Computed values

* Rb2AgCoCl6 in P4/mmm: r2SCAN+U+rVV10 formation energy from the elements -1.41 eV/atom
* BaSrIrH5 in P4/nmm: DFT (r2SCAN) formation energy from the elements -0.69 eV/atom
* KIF4 in Pm-3m: DFT-PBE formation energy from the elements -1.93 eV/atom
* Nb2Ru in I4/mmm: DFT (r2SCAN) formation energy from the elements -0.22 eV/atom
* FeSc2CrN4 in C2: r2SCAN+rVV10 formation energy from the elements -1.33 eV/atom
* CoMn2O6 in P4_2/mnm: r2SCAN+U formation energy from the elements -1.50 eV/atom
* LiSrCl3 in P6_3/m: r2SCAN+rVV10 formation energy from the elements -2.54 eV/atom
* La2MnPdO6 in R-3: r2SCAN+U formation energy from the elements -2.61 eV/atom